bare Ru(0001) slab, (1-ethyl-1,4-cyclohexadiene)(ethylbenzene)ruthenium adsorbed on a full inhibitor layer of bis(dimethylamino)dimethylsilane (bound by SiMe2(NMe2)2 → SiC6H17N2* + ½ H2; 1.9 per nm²), simulation cell cross-section 1.57 nm²; rev-vdW-DF2//r2SCAN+rVV10 (remark: not checked against measurements); molecular adsorption energy (negative if bound): -0.68 eV
amorphous Al2O3 with 7.2 OH/nm², H2O adsorbed on a full inhibitor layer of aniline (bound by aniline + OH* → C6H6N* + H2O; 4.5 per nm²), simulation cell cross-section 1.11 nm²; ωB97M-V//r2SCAN+rVV10 (remark: r2SCAN+rVV10 missed its lab check on layers' densities and losses; one patch of a glass that a learned potential made; the slab has a lower form); molecular adsorption energy (negative if bound): -0.89 eV
amorphous SiO2 with 4.1 OH/nm², RuO4 adsorbed on a full inhibitor layer of trimethoxy(propyl)silane (bound by Si(nPr)(OMe)3 + H* → SiC5H13O2* + CH4O; 2.8 per nm²), less one molecule per cell,, simulation cell cross-section 1.45 nm²; r2SCAN+rVV10 (remark: not checked against measurements; one patch of a glass that a learned potential made; the slab has a lower form); molecular adsorption energy (negative if bound): -0.69 eV
a-Si3N4 with an areal density of 4.3 per nm² for NH2 and 4.3 per nm² for NH, tetrakis(dimethylamido)hafnium adsorbed on a full inhibitor layer of butyltrihydroxysilane (bound by Si(nBu)(OH)3 + NH2* → SiC4H11O3* + NH3; 3.4 per nm²), simulation cell cross-section 1.16 nm²; optB88-vdW//r2SCAN+rVV10 (remark: not checked against measurements; one patch of a glass that a learned potential made; the slab has a lower form); molecular adsorption energy (negative if bound): -1.08 eV
clean (100)-oriented TiN surface, bis(cyclopentadienyl)dihydridomolybdenum adsorbed on a full inhibitor layer of acetic acid (bound by AcOH → C2H3O2* + ½ H2; 5.6 per nm²), simulation cell cross-section 1.78 nm²; optB88-vdW//r2SCAN+rVV10 (remark: not checked against measurements); molecular adsorption energy (negative if bound): -0.64 eV
amorphous HfO2 with 6.7 OH per nm², tricarbonyl(trimethylenemethane)ruthenium adsorbed on a full inhibitor layer of butylphosphonic acid (bound by BuPO3H2 + OH* → PC4H10O3* + H2O; 3.3 per nm²), 1.19 nm² cell; HSE06-D3(BJ)//r2SCAN+rVV10 (remark: not checked against measurements; one patch of a glass that a learned potential made); molecular adsorption energy (negative if bound): -0.61 eV
bare W(110) slab, (cyclopentadienyl)tris(dimethylamido)hafnium adsorbed on a full inhibitor layer of (dimethylamino)trimethylsilane (bound by SiMe3(NMe2) → SiC5H14N* + ½ H2; 2.0 per nm²), simulation cell cross-section 1.48 nm²; optB88-vdW//r2SCAN+rVV10 (remark: not checked against measurements); molecular adsorption energy (negative if bound): -0.91 eV
amorphous Ta2O5 with 4.7 OH per nm², bis(ethylcyclopentadienyl)ruthenium adsorbed on a full inhibitor layer of (dimethylamino)trimethylsilane (bound by SiMe3(NMe2) + H* → SiC3H9* + C2H7N; 3.9 per nm²), 1.27 nm² cell; optB88-vdW//r2SCAN+rVV10 (remark: not checked against measurements; crowded by its periodic images; one patch of a glass that a learned potential made; the slab has a lower form); molecular adsorption energy (negative if bound): -1.10 eV
bare Mo(110) slab, trimethylindium adsorbed on a full inhibitor layer of (dimethylamino)trimethylsilane (bound by SiMe3(NMe2) → SiC5H14N* + ½ H2; 2.0 per nm²), less one molecule per cell,, simulation cell cross-section 1.54 nm²; rev-vdW-DF2//r2SCAN+rVV10 (remark: not checked against measurements); molecular adsorption energy (negative if bound): -0.58 eV
bare Cu(111) slab, tetrakis(dimethylamido)hafnium adsorbed on a full inhibitor layer of butanethiol (bound by BuSH → C4H9S* + ½ H2; 6.1 per nm²), simulation cell cross-section 1.48 nm²; rev-vdW-DF2//r2SCAN+rVV10 (remark: not checked against measurements); molecular adsorption energy (negative if bound): -0.45 eV
amorphous TiO2 with 4.1 OH per nm², (cyclopentadienyl)trimethoxohafnium adsorbed, 1.46 nm² cell; ωB97M-V//r2SCAN+rVV10 (remark: not checked against measurements; one patch of a glass that a learned potential made); molecular adsorption energy (negative if bound): -2.40 eV
clean TiSi2(001) with the C54 structure, HfI4 adsorbed, simulation cell cross-section 1.57 nm²; r2SCAN+rVV10 (remark: not checked against measurements; the slab has a lower form); molecular adsorption energy (negative if bound): -4.85 eV